ScS (P6₃/mmc, hexagonal) | DFT (r2SCAN) | calculated density 3.531 g cm⁻³ | average nearest-neighbor distance 2.629 Å | a 3.624 Å | unit-cell parameter c 6.370 Å | S-site bond length averaged over the 6 nearest neighbours 2.629 Å [observed: ScS (Fm-3m): density = 3.59 g/cm³ (pycnometry)]
CuZnCaGe₂ (I4̄m2, tetragonal) | DFT (r2SCAN) | electronic DOS in a window of about ±0.2 eV centered on the Fermi energy 0.184 states/eV per atom | Drude plasma energy ħω_p averaged over directions 4.902 eV | intraband plasma energy for polarisation parallel to the basal plane 5.223 eV | c-axis unscreened plasma energy 4.186 eV | ⟨ρλ⟩ (orientational average) 19.54 10⁻¹⁶ Ω m² | ρλ perpendicular to the c-axis 17.73 10⁻¹⁶ Ω m²